| compound | space group | case | expt. | functional | result |
|---|---|---|---|---|---|
| Mg2RhAu | Fm-3m | neutral Rh-on-Mg antisite, 32-atom cell | - | GGA-PBEsol | D(E) averaged from about 0.4 eV below to about 0.4 eV above EF 0.521 states/eV per atom |
| BaRh6Si4 | P-6m2 | Pb substituting for Si (9-fold site), 1 in 12 | - | r2SCAN+SOC | D(E) averaged from about 0.4 eV below to about 0.4 eV above EF 0.367 states/eV per atom |
| Y4SbBi3 | P2/c, No. 13 | neutral yttrium monovacancy (next to 4 Bi and 2 Sb), 32-atom host supercell | - | LDA | D(E) averaged from about 0.4 eV below to about 0.4 eV above EF 0.340 states/eV per atom |
| Sn2Pt4LaCa | P-6m2, No. 187 | indium on the tin site, 1 in every 8 substituted | - | r2SCAN+SOC | D(E) averaged from about 0.4 eV below to about 0.4 eV above EF 0.479 states/eV per atom |
| Ir3Ni | P4/mmm | Pd substituting for Ni, 1 in 8 | - | r²SCAN | D(E) averaged from about 0.4 eV below to about 0.4 eV above EF 1.066 states/eV per atom |
| Ni2CoV3Si3 | P3m1, No. 156 | arsenic on the silicon site (site 2 of 3), 1 in every 12 substituted | - | GGA-PBEsol | D(E) averaged from about 0.4 eV below to about 0.4 eV above EF 0.862 states/eV per atom; spin polarization ratio near the Fermi energy -0.07 %; total magnetization of the cell 2.494 μ_B; highest spin moment of any atom 0.525 μ_B |
| WAs2 | C2/m, No. 12 | bromine on the arsenic site (6-fold site), dopant: Br, 4.17% | - | r²SCAN | D(E) averaged from about 0.4 eV below to about 0.4 eV above EF 0.430 states/eV per atom |
| Ti2MoC2Si | P3m1 | neutral Si vacancy (12-fold site), 48-atom cell | - | HSE06 | D(E) averaged from about 0.4 eV below to about 0.4 eV above EF 0.333 states/eV per atom |
| PtW | Amm2, No. 38 | - | - | r2SCAN+rVV10 | D(E) averaged from about 0.4 eV below to about 0.4 eV above EF 0.544 states/eV per atom |
| Sn4PdIr2 | R-3m, No. 166 | zinc on the tin site (6-fold site), 1 in every 16 substituted | - | HSE06 | D(E) averaged from about 0.4 eV below to about 0.4 eV above EF 0.352 states/eV per atom |
| fcc La | Fm-3m, No. 225 | - | C11 = 34.5 GPa (fcc, single crystal, 298 K, metastable fcc phase), C12 = 20.4 GPa (fcc, single crystal, 298 K, metastable fcc phase), C44 = 18 GPa (fcc); La (dhcp, P63/mmc): shear modulus = 14.9 GPa; La (hcp, P63/mmc): Young's modulus = 38.4 GPa | GGA-PBEsol | D(E) averaged from about 0.4 eV below to about 0.4 eV above EF 1.570 states/eV per atom; Hill-averaged shear modulus GH 21.80 GPa; polycrystalline Young's modulus (Hill) 51.86 GPa; C11 47.53 GPa; C12 17.98 GPa; C44 28.30 GPa |
| Al12Mn | Im-3, No. 204 | - | - | HISS | D(E) averaged from about 0.4 eV below to about 0.4 eV above EF 0.204 states/eV per atom |